Crystal; Case; Functional; Vertical rise Δz of In at 11.42 fs [Å]; Vertical rise Δz of In at 22.16 fs [Å]; Vertical rise Δz of In at 33.76 fs [Å]; Vertical rise Δz of In at 46.1 fs [Å]; Vertical rise Δz of In at 59.28 fs [Å]; Vertical rise Δz of In at 73.63 fs [Å]
bare bixbyite In2O3(111); recoil ejection of In from the surface, kick 25° from the outward normal at a random open azimuth to the In atom, which has 5 In-O bonds to the surface and lies 0.87 Å below the highest atom, 1.78 nm² cell at 0 K, one trajectory after a recoil of 17.47 eV; r2SCAN molecular dynamics; 0.55; 1.05; 1.55; 2.05; 2.54; 3.03